Calculated properties

HfPd5Zn4 [P4/mmm, No. 123]
functional: r2SCAN
nearest-neighbour bond length d(Pd–Zn): 2.62 Å
nearest-neighbour bond length d(Hf–Pd): 2.86 Å

Eu2SnO4 [Pbam, No. 55]
functional: r2SCAN
density of states at the Fermi energy: 0.53 per eV per atom

Y3Rh7P2 [Cmmm, No. 65]
functional: r2SCAN
real part ε1 of the complex permittivity for 633 nm light: -1.3
optical dielectric constant (imaginary part, 633 nm): 27

La5Zn4Al [P4/mmm, No. 123]
functional: r2SCAN
bulk modulus B0: 49 GPa